Simulation summary

As1 K1 Mg1 (P4/nmm, tetragonal) | r²SCAN+rVV10 | relative total energy ΔE of the half-Heusler structure: 393 meV per atom